{"compound": "tetragonal F₂O₂Rb₂Sn", "space_group": "I4/mmm", "method": "DD-r2SCANH with spin-orbit coupling", "calculated band-gap energy [eV]": 4.9}
{"compound": "Pb2AlO2(AsO4)", "space_group": "Pmn21", "method": "DFT-HSE06", "calculated band-gap energy [eV]": 4.1}
{"compound": "Th4Pa3Ru3", "space_group": "Cmcm", "method": "DFT-r2SCAN", "incompressibility [GPa]": 80}
{"compound": "GdLuCu2Se4", "space_group": "P2/m", "method": "r2SCAN+rVV10", "largest atom-resolved magnetic moment [μB]": 6.97, "saturation magnetization [T]": 0.00, "lowest energy among non-FM spin configurations, referenced to FM [meV per magnetic atom]": -1}
{"compound": "orthorhombic RhZn₂", "space_group": "Pnma", "method": "DFT-r2SCAN", "mean atomic volume [A^3/atom]": 14}
{"compound": "monoclinic CsORb", "space_group": "P2₁/m", "method": "DFT-r2SCAN", "mean atomic volume [A^3/atom]": 29}
{"compound": "rhombohedral F₆NaTa", "space_group": "R3̄", "method": "DFT-r2SCAN", "mass density [g/cm³]": 4.04, "formation energy ΔE_cp relative to the most competing phases [meV per atom]": -68, "cohesive energy [eV/atom]": 5.26}
{"compound": "tetragonal Fe₂S₂Tl", "space_group": "I4/mmm", "method": "DFT-r2SCAN", "formation energy per atom [eV/atom]": -0.4}
{"compound": "CuMoCl4", "space_group": "Cmcm", "method": "r2SCAN+U+rVV10", "mean atomic volume [A^3/atom]": 22}
{"compound": "orthorhombic CsO₅V₂", "space_group": "Pna2₁", "method": "r2SCAN+U", "formation energy per atom [eV/atom]": -2.4}
{"compound": "FePd3B", "space_group": "Pm-3m", "method": "DFT-r2SCAN", "calculated band-gap energy [eV]": 0.0}
{"compound": "monoclinic Ge₂Mg₄MoO₁₁", "space_group": "C2", "system": "NM calculation", "method": "DFT-r2SCAN", "mean atomic volume [A^3/atom]": 16}
{"compound": "monoclinic GeLiO₅Ta", "space_group": "Cc", "method": "DFT-r2SCAN", "mass density [g/cm³]": 5.54, "formation energy ΔE_cp relative to the most competing phases [meV per atom]": 15, "cohesive energy [eV/atom]": 5.96}
{"compound": "RbCaF3", "space_group": "I4/mcm", "observed": "RbCaF3 (Pm-3m): band gap = 10.9 eV; RbCaF3 (cubic perovskite, Pm-3m): density = 3.429 g/cm³ (298 K, X-ray density)", "method": "r2SCAN0", "calculated minimum direct energy gap [eV]": 10.11, "mass density [g/cm³]": 3.50, "formation energy ΔE_cp relative to the most competing phases [meV per atom]": -9}
{"compound": "triclinic CrO₆Ti₃", "space_group": "P1", "method": "r2SCAN+U", "formation energy per atom [eV/atom]": -2.9}
{"compound": "orthorhombic Au₂BaSe₂", "space_group": "Fmmm", "method": "r2SCAN+rVV10", "mean atomic volume [A^3/atom]": 26}